Computed values

Hf4C3N (Cmmm, No. 65) (uniaxial strain ε = -1.5% along [100]) was studied in PBEsol, where its density of states within about 0.2 eV of the Fermi level equals 0.168 states/eV per atom, its energy relative to the unstrained cell equals 4.117 meV/atom and its uniaxial stress, positive in tension equals -7.343 GPa.

Within rev-vdW-DF2, TiNbN2 (I4_1/amd, No. 141) is found to have a density of states within about 0.2 eV of the Fermi level of 0.459 states/eV per atom and an energy relative to the Pmm2 structure of -113.8 meV/atom.

Within optB88-vdW, Fe5Cu4Pt (P4/mmm) is found to have a density of states within about 0.2 eV of the Fermi level of 0.770 states/eV per atom, a spin polarisation near the Fermi level of -59.57 % and a largest spin moment on one atom of 2.587 μB.

Within PBE, TaVN2 (Pmm2) (-2% uniaxial strain along [100]) is found to have a density of states within about 0.2 eV of the Fermi level of 0.108 states/eV per atom, an energy relative to the unstrained cell of 10.10 meV/atom and a uniaxial stress, positive in tension of -16.55 GPa.

ZrAgTeSe (R3m, No. 160) was studied in LAK, where its density of states within about 0.2 eV of the Fermi level equals 0.540 states/eV per atom and its mean Fermi velocity equals 3.974 10⁵ m/s.

Pb5C3Ge2 (R3m) was studied in LDA (remark: doubtful), where its density of states within about 0.2 eV of the Fermi level equals 0.410 states/eV per atom.

PdFe3 (Fm-3m, No. 225) was studied in r2SCAN, where its density of states within about 0.2 eV of the Fermi level equals 0.628 states/eV per atom, its mean Fermi velocity equals 3.671 10⁵ m/s, its spin polarisation near the Fermi level equals -59.37 % and its largest spin moment on one atom equals 3.077 μB.

Within LDA+SOC, ZrWN2 (P-6m2, No. 187) (P = 4 GPa) is found to have a density of states within about 0.2 eV of the Fermi level of 0.213 states/eV per atom and a mean Fermi velocity of 2.804 10⁵ m/s.

Within PBE+D3(BJ), Re2SSe3 (P3m1, No. 156) is found to have a density of states within about 0.2 eV of the Fermi level of 0.732 states/eV per atom.

Within PBE, K2PbCuCl6 (Fm-3m, No. 225) (remark: doubtful) is found to have a density of states within about 0.2 eV of the Fermi level of 0.195 states/eV per atom.

AgTe (Fm-3m, No. 225) was studied in LDA, where its density of states within about 0.2 eV of the Fermi level equals 0.513 states/eV per atom and its mean Fermi velocity equals 9.679 10⁵ m/s.

RuFe3Sn4 (R3, No. 146) was studied in TPSS, where its density of states within about 0.2 eV of the Fermi level equals 0.758 states/eV per atom, its spin polarisation near the Fermi level equals -59.04 % and its largest spin moment on one atom equals 1.713 μB.

Within PBEsol, TiHfCN (R3m, No. 160) is found to have a density of states within about 0.2 eV of the Fermi level of 0.297 states/eV per atom, a mean Fermi velocity of 6.659 10⁵ m/s, a Drude plasma energy (mean over directions) of 6.163 eV, a Drude plasma energy (in the basal plane) of 6.136 eV, a Drude plasma energy (along c) of 6.216 eV and a resistivity times mean free path, ρλ (mean over directions) of 9.516 10⁻¹⁶ Ω m².

Within LDA, Ag2CuSn (Pmm2, No. 25) (-2% (001) biaxial strain) (remark: doubtful: the k-mesh, or the interpolation on it, may be too coarse) is found to have a density of states within about 0.2 eV of the Fermi level of 0.304 states/eV per atom.

Within PBEsol, ErNbS4 (I-4m2, No. 119) is found to have a density of states within about 0.2 eV of the Fermi level of 3.426 states/eV per atom.

Zr2TaNbSi4 (P2/m, No. 10) (+2% (100) biaxial strain) was studied in PBEsol, where its density of states within about 0.2 eV of the Fermi level equals 0.550 states/eV per atom, its energy relative to the unstrained cell equals 3.672 meV/atom and its mean in-plane stress, positive in tension equals 1.818 GPa.